Calculated properties

Si(111), with one H on each top Si atom, etch step (*Si)3SiF + HCl(g) → (*Si)2SiClF + *SiH (HCl breaking the Si-Si back bond), 1.15 nm² cell / ωB97M-V//r2SCAN+rVV10 (remark: r2SCAN+rVV10 missed its lab check on barriers) / Ea from the adsorbed state: 1.99 eV / saddle-point energy relative to the separated reactants: 1.78 eV / barrier height for the reverse reaction: 2.06 eV
(101)-oriented α-cristobalite SiO2 capped with 4.9 OCH3 per nm² of surface, reaction aniline → C6H6N(CH3)* + H* (in which the surface's O-C bond parts, with what it took from the surface in brackets), 1.63 nm² supercell / optB88-vdW//r2SCAN+rVV10 (remark: r2SCAN+rVV10 missed its lab check on barriers) / activation barrier relative to the adsorbed state: 2.54 eV / ΔE‡ relative to the separated reactants: 1.80 eV